Calculated properties

* La12Ir6In (Im-3): DFT-r2SCAN states at Fermi level with spin-orbit coupling 0.79 per eV per atom
* In2Mg3Sn6 (No. 2): DFT-r2SCAN states at Fermi level with spin-orbit coupling 0.43 per eV per atom
* HfIn2Sc5 (No. 55): DFT-r2SCAN states at Fermi level with spin-orbit coupling 0.69 per eV per atom
* GaPd5Te (No. 123): DFT-r2SCAN states at Fermi level with spin-orbit coupling 0.48 per eV per atom
* As4HfScY2 (No. 10): DFT-r2SCAN states at Fermi level with spin-orbit coupling 0.22 per eV per atom
* AmAu3Pd2 (No. 191): DFT-r2SCAN states at Fermi level with spin-orbit coupling 0.83 per eV per atom
* Cl6Re (No. 148): r2SCAN+rVV10 states at Fermi level with spin-orbit coupling 0.48 per eV per atom
* Au6MgZn8 (No. 148): DFT-r2SCAN states at Fermi level with spin-orbit coupling 0.34 per eV per atom
* Ir4Pr5Sn10 (No. 127): DFT-r2SCAN states at Fermi level with spin-orbit coupling 0.42 per eV per atom
* Sr3Au4Bi2 (C2/m): r2SCAN+rVV10 states at Fermi level with spin-orbit coupling 0.30 per eV per atom
* HgS (No. 176): r2SCAN+rVV10 states at Fermi level with spin-orbit coupling 0.003 per eV per atom
* Mg7PtGe2 (P3m1): DFT-r2SCAN states at Fermi level with spin-orbit coupling 0.21 per eV per atom
* In3Te4 (No. 12): r2SCAN+rVV10 states at Fermi level with spin-orbit coupling 0.23 per eV per atom
* Ag2Au (No. 63): DFT-r2SCAN states at Fermi level with spin-orbit coupling 0.28 per eV per atom
* Mn2Pd2PtCu2 (C2/m): DFT-r2SCAN states at Fermi level with spin-orbit coupling 0.45 per eV per atom
* Rh12Sn7Sr2 (No. 174): DFT-r2SCAN states at Fermi level with spin-orbit coupling 0.61 per eV per atom